Computed values

TiMoS2Te2 (P3m1)
functional: rVV10
DOS within ~0.4 eV of EF: 0.470 states/eV per atom

Mn3Fe3Co2 (Pmm2), 1 + 1 superlattice
functional: PET-OMat-S (machine-learned potential)
Debye temperature (elastic): 588.2 K

BaLaLuO2 (P4/mmm), (1+1) SL
functional: SCAN
DOS within ~0.4 eV of EF: 0.667 states/eV per atom

Li2Nb2FeRuPb2 (P-4m2), (2+2) SL
functional: DFT-HSE06
mean atomic volume: 15 Å³/atom

Cu3FeSe2S2 (Cmm2), (1+1) SL
functional: DFT-PBEsol
mean atomic volume: 19 Å³/atom

Au2MnRhS4 (P2), (1+1) SL
functional: DFT-HSE06
remark: doubtful: the cell isn't fully relaxed
mean atomic volume: 18 Å³/atom

Nb2PN (P63/mmc)
functional: DFT-PBEsol
DOS within ~0.4 eV of EF: 0.548 states/eV per atom

Sr4AgAuO4F2 (C2/m)
functional: DFT-PBEsol
mean atomic volume: 19 Å³/atom